| Crystal | Space group | Case | Functional | Remark | Result |
|---|---|---|---|---|---|
| NbTe2 | R3m | - | rVV10 | - | lowest optical phonon at the zone centre (negative if imaginary) 92.44 cm⁻¹ |
| MoPt3 | Pmmn | (100) biaxial strain, ε = -0.8% | PET-OMat-S (machine-learned potential) | - | lowest optical phonon at the zone centre (negative if imaginary) 77.16 cm⁻¹ |
| Na2TlSbSe4 | I-42m | constrained to the Na2TlPSe4 lattice | GGA-PBEsol | - | lowest optical phonon at the zone centre (negative if imaginary) -33.38 cm⁻¹; mean electronic relative permittivity 7.630; long-wavelength refractive index (mean over directions) 2.762 |
| CaAg2Sn3 | P6/mmm | on the lattice of BaAg2Sn3 | HSE06 | - | lowest optical phonon at the zone centre (negative if imaginary) 16.25 cm⁻¹ |
| ScPS | P4/nmm | - | r²SCAN | doubtful | lowest optical phonon at the zone centre (negative if imaginary) -325.8 cm⁻¹ |
| orthorhombic SrCuO2 | - | shear strain of +1.2% between the [010] and [001] directions | PET-OMat-S (machine-learned potential) | - | lowest optical phonon at the zone centre (negative if imaginary) 82.67 cm⁻¹ |
| NaLuS2 | R-3m | - | GGA-PBEsol | - | lowest optical phonon at the zone centre (negative if imaginary) 121.3 cm⁻¹; mean electronic relative permittivity 5.507; long-wavelength refractive index (mean over directions) 2.347; birefringence (extraordinary less ordinary index) -0.344 |
| ordered Hf0.5Zr0.5GeO4 | I-4 | - | r²SCAN | - | lowest optical phonon at the zone centre (negative if imaginary) 155.6 cm⁻¹; mean lattice thermal conductivity at 300 K 11.28 W/(m K); lattice thermal conductivity across the c axis at 300 K 12.81 W/(m K); lattice thermal conductivity along the c axis at 300 K 8.214 W/(m K); mean lattice thermal conductivity at 300 K with a single isotope of each element 11.42 W/(m K) |
| SbAsV2O8 | P2 | - | GGA-PBEsol | - | lowest optical phonon at the zone centre (negative if imaginary) -165.1 cm⁻¹; mean electronic relative permittivity 4.619; long-wavelength refractive index (mean over directions) 2.149 |
| AlB4N5 | I-4m2 | - | PET-OMAD-S (machine-learned potential) | - | lowest optical phonon at the zone centre (negative if imaginary) 211.6 cm⁻¹ |
| RbCdIrH6 | F-43m | - | PET-MAD-S 1.6 (machine-learned potential) | - | lowest optical phonon at the zone centre (negative if imaginary) -167.8 cm⁻¹ |
| CaSb2ZrO6 | R3 | - | r²SCAN | doubtful | lowest optical phonon at the zone centre (negative if imaginary) 19.66 cm⁻¹; mean electronic relative permittivity 3.819; long-wavelength refractive index (mean over directions) 1.954; birefringence (extraordinary less ordinary index) -0.091 |
| Nb3Mo3RuCu | Pmm2 | - | GGA-PBEsol | - | lowest optical phonon at the zone centre (negative if imaginary) 83.62 cm⁻¹ |
| PdPtSn2S8 | P-1 | - | rVV10 | - | lowest optical phonon at the zone centre (negative if imaginary) 70.12 cm⁻¹ |
| Mg6In2N | Fm-3m | - | PET-OMat-S (machine-learned potential) | - | lowest optical phonon at the zone centre (negative if imaginary) 85.97 cm⁻¹ |
| Ag2TeI6 | R-3 | - | rVV10 | - | lowest optical phonon at the zone centre (negative if imaginary) 21.84 cm⁻¹ |
| LiI | P-3m1 | - | rev-vdW-DF2 | - | lowest optical phonon at the zone centre (negative if imaginary) 47.77 cm⁻¹ |
| ordered Hf0.5Ti0.5SnC2 | P3m1 | - | GGA-PBEsol | - | lowest optical phonon at the zone centre (negative if imaginary) 59.16 cm⁻¹ |
| InGa3P3Sb | P3m1 | - | LDA | - | lowest optical phonon at the zone centre (negative if imaginary) 41.30 cm⁻¹ |
| TiW | Fd-3m | - | GGA-PBEsol | - | lowest optical phonon at the zone centre (negative if imaginary) 147.1 cm⁻¹ |
| RhCu7 | P4/mmm | - | PET-OMAD-S (machine-learned potential) | - | lowest optical phonon at the zone centre (negative if imaginary) 119.4 cm⁻¹ |
| ordered W0.5Mo0.5Si | P-6m2 | - | GGA-PBEsol | - | lowest optical phonon at the zone centre (negative if imaginary) 173.0 cm⁻¹; resistivity from phonons at 300 K (in the basal plane) 18.13 μΩ cm; resistivity from phonons at 300 K (along c) 12.11 μΩ cm; electron-phonon coupling constant λ 0.219; electrons' mean free path at 300 K 11.79 nm |
| Mo2TiSe6 | C2/m | - | rVV10 | - | lowest optical phonon at the zone centre (negative if imaginary) -33.13 cm⁻¹ |
| 4H-Ag | - | +2.4% strain along [11-20], no Poisson relaxation | MACE-MPA-0 (machine-learned potential) | - | lowest optical phonon at the zone centre (negative if imaginary) 43.52 cm⁻¹ |